First-principles data

Formula & Space group & Theory & Formation energy [eV/atom] \\
\hline
monoclinic Cs$_2$Zn$_{10}$P$_3$Br$_{13}$ & Cm & r2SCAN+rVV10 & -0.98 \\
GaOI & Pca21 & vdW-DF3-opt2 & -1.27 \\
tetragonal Na$_2$CdSnS$_4$ & I-42m & r2SCAN+rVV10 & -0.92 \\
CaSn2As2 & R-3m & rev-vdW-DF2 & -0.58 \\
Pd2CdIn & Fm-3m & r2SCAN & -0.54 \\
orthorhombic Yb$_2$Tl & Pnma & r2SCAN & -0.44 \\
rhombohedral Al$_6$Si$_4$Sb & R-3c & PBEsol & 0.22 \\
tetragonal Y$_2$RuH$_2$ & I4/mmm & PBE & -0.50 \\